Computed values

lattice diffusion of Mg in Al | r2SCAN meta-GGA (remark: this method missed its lab check) | E(substitutional Mg) − E(most stable Mg state there) 0.00 eV | relative energy of the substitutional Mg–vacancy pair on Al sites, referenced to the most stable Mg state there 0.72 eV